Within HSE06, Ga substituting for Cd (site 2 of 2) in AcCd2BiO6 [R3] (1 in 6) (remark: doubtful: it includes the strain energy of another functional's geometry) is found to have a ΔE_sub of -1.6 eV.

tetragonal YbRu2Si2 [No. 139] was studied in LDA (remark: doubtful: it includes the strain energy of another functional's geometry), where its ΔHf equals -0.8 eV atom⁻¹.

Nickel-site aluminum in tetragonal PtPdNi2Si2 [No. 99] (on 1 of 8 sublattice sites) was studied in HSE06, where its ΔE_sub equals 2.1 eV.

The (100) surface of La4Sn2O [I4/mmm] (7.2 Å film) was studied in r²SCAN, where its workfunction equals 2.9 eV.

Neutral germanium on the magnesium site in trigonal Mg3NiIn3Ge2 [No. 157] (calculated in a cell of 27 atoms) was studied in PBEsol, where its average DOS within approximately ±0.4 eV of the Fermi level equals 0.335 states/eV per atom.

Within LAK, a neutral carbon self-interstitial in trigonal TaNb2SiC4 [No. 156] (32-site supercell, all Δμ = 0 relative to the elemental phases) (remark: doubtful: it includes the strain energy of another functional's geometry) is found to have a defect formation enthalpy ΔHf of 2.1 eV.

Oxygen-site fluorine (site 3 of 9) in monoclinic La3YSc2O9 [No. 8] (on 1 of 27 sublattice sites) was studied in r²SCAN, where its cell length a equals 13.08 Å, its b-axis length equals 3.893 Å, its lattice parameter c equals 9.572 Å, its avg. dopant–NN distance (7 neighbors) equals 2.613 Å and its relative change in volume per atom equals 0.078 %.

Within LDA, a two-dimensional crystal of trigonal ZnRe2O8 [No. 164] (2-layer stack) is found to have an electron affinity χ of 5.1 eV.